Simulation summary

With HSE, we obtain for a near-interface As vacancy at Al2O3 on As-terminated In0.5Ga0.5As(001) (3.8 Å into the In0.5Ga0.5As from interface 1, the upper As-terminated (001) face of In0.5Ga0.5As against Al2O3, site bonded to 2 Ga + 2 In) (remark: one site in one model; one charge is only metastable; includes a wider rearrangement of the stack; this method missed its lab check; includes rebonding) a trap energy E_T − E_v in In0.5Ga0.5As band-edge reference, vertical transition 0 → +1 of -0.01 eV, a relaxation energy after the vertical transition from charge 0 to +1 of 0.60 eV and a configuration coordinate displacement ΔQ for the +1/0 transition of 17.7 amu^½ Å.